Computed values

Within HSE06 hybrid DFT, Ir substituting for Ga (IrGa) in zinc blende GaAs in F-43m, #216 (charge +1, spin 1/2, about C3v symmetry, nucleus: Ga with 4 As at 2.45 to 2.46 Å, 8.07 Å from the atom with the most spin, mean of 3 alike) (remark: sensitive to the k-mesh) is found to have a Voronoi spin population of the atom of 0.005 electrons, a spin-up minus spin-down s occupation in the atom's PAW sphere of 0.002 electrons, a local p-channel spin population (PAW-sphere projection) of 0.002 electrons and a N$_{d}$↑ − N$_{d}$↓ in the atom's PAW sphere of 0.001 electrons. Within HISS, C on Si's site near the interface of nitrided SiO2 on the polar faces of 4H-SiC (0.9 Å into the amorphous SiO2 from interface 2, the C face, (000-1), of 4H-SiC against nitrided SiO2, at a site bonded to 1 C + 3 O, Fermi level at the VBM of 4H-SiC, against graphite and Si) (remark: one site in one model; includes a wider rearrangement of the stack; not converged with the cell's size; not checked against measurements) is found to have an E$_{form}$(q = +2) of 5.12 eV.